DFT results

Compound, Symmetry, Functional, Remark, Result
monoclinic manganese(III) oxide hydroxide, C2/c, r2SCAN+U, -, calculated electronic band gap 1.45 eV
monoclinic O8Si3Te, C2, r2SCAN, -, total magnetic moment per atom 0.00 Bohr magnetons per atom
zircon-type CrErO4, -, r2SCAN+U, 4f moments left out, maximum local moment m_max 0.80 μ_B; volume magnetization μ_0M 0.15 T; ferromagnetic stabilization energy relative to the lowest competing magnetic order 5 meV per magnetic atom
monoclinic As2Cl6O2, P21/c, r2SCAN+D4, -, formation energy -0.82 eV atom⁻¹
hexagonal PRhSr, P-6m2, r2SCAN+rVV10, -, formation energy -1.02 eV atom⁻¹
rhombohedral LaNi9Re2, R-3m, r2SCAN, -, modulus of elasticity in shear 96 GPa; Young's modulus E 248 GPa
orthorhombic diiron trisulfide, Cmc21, r2SCAN+rVV10, -, average volume per atom 20.6 Å³ per atom
cubic H6InK2Na, Fm-3m, r2SCANh, -, average volume per atom 14.7 Å³ per atom
rhombohedral As6Ca3La3Mg2, R3, r2SCAN, -, formation energy -1.34 eV atom⁻¹
Rb4Ni3F12, P2/m, r2SCAN+U, the magnetic order is undecided, total magnetic moment per atom 0.21 Bohr magnetons per atom
rhombohedral F6IrTl, R-3m, r2SCAN, -, total magnetic moment per atom 0.00 Bohr magnetons per atom
rhombohedral AlNO3Sc2, R3m, HSE06, -, calculated minimum direct band gap 4.43 eV